Simulation summary

Within r²SCAN, Si(111)/ZrSi(001) heterointerface with Ge atoms occupying Si sites (1.95×10¹⁴ cm⁻²) (remark: an idealized interface; this method failed its lab check) is found to have an electron barrier of 0.16 eV and a hole barrier of 0.62 eV. Within r²SCAN, Zr2Si on AlSb(001) is found to have an interface energy of 0.64 J/m².